Calculated properties

When BaAgNiF6 [C2] is calculated with r²SCAN+U, the closest Ni–F contact distance is 1.96 Å, the closest Ag–F contact distance is 2.12 Å and the closest Ba–F contact distance is 2.56 Å.
We ran r2SCAN meta-GGA on Y3AuO6 [P-1] and found that its closest Au–O contact distance is 2.00 Å and its closest Y–O contact distance is 2.21 Å.
We ran r2SCAN meta-GGA on orthorhombic BaLa2O4 [Cmcm, no. 63] and found that its closest La–O contact distance is 2.36 Å and its closest Ba–O contact distance is 2.60 Å.
When monoclinic In2Se2S [C2/m, no. 12] is calculated with r²SCAN+rVV10, the closest In–Se contact distance is 2.53 Å and the closest In–S contact distance is 2.56 Å.
We ran r²SCAN+rVV10 on tetragonal Sr5TeSe4 [I4/m, no. 87] and found that its closest Sr–Se contact distance is 3.08 Å and its closest Sr–Te contact distance is 3.17 Å.
We ran r2SCAN meta-GGA on orthorhombic LaAuOS [Cmme, no. 67] and found that its closest Au–S contact distance is 2.37 Å and its closest La–O contact distance is 2.40 Å.